crystal & space group & system & method & remark & ionization potential (IP) [eV] \\
\hline
(1 0 0) Li$_{2}$CdSiS$_{4}$ surface & I$\bar{4}$ & 8.4 Å film & r2SCAN meta-GGA & - & 5.67 \\
Li2TlAsI6 & - & (11-20) film, about 11 Å thick (on the ordered crystal's own axes), with Br for the outermost I & DFT-LDA & doubtful: a label or description may not fit the structure that was computed & 6.37 \\
RbKC2 & Pnma & (010) surface, 11.4 Å film & SCAN+rVV10 & - & 3.66 \\
(1 0 0) Cs$_{2}$CaClI$_{3}$ surface & Immm & 10.7 Å film & WC & - & 5.42 \\
Cs2CaCl2I2 & I4/mmm & (100) surface, 10.8 Å film & r²SCAN+D4 & - & 5.64 \\
(11$\bar{2}$0) Cs$_{2}$FeF$_{6}$ surface & P$\bar{3}$m1 & 9.1 Å film & r2SCAN meta-GGA & - & 6.32 \\
(1 0 0) TlInSe surface & C2/m & 5.4 Å film & HSE06 hybrid DFT & - & 4.49 \\
(1 1 0) Ba$_{2}$CdTeO$_{6}$ surface & Fm$\bar{3}$m & 8.8 Å film & HISS+SOC & - & 7.29 \\